DFT results

- Al2RuNi [P4/mmm]: LDA E_form -0.7 eV atom⁻¹
- L12 Pt3Lu: PBEsol E_form -1.0 eV atom⁻¹
- Cu2TaTi [P-6m2]: vdW-DF-cx (remark: doubtful: it includes the strain energy of another functional's geometry) E_form 0.2 eV atom⁻¹
- ScInN2 [R-3m]: PBEsol E_form -1.0 eV atom⁻¹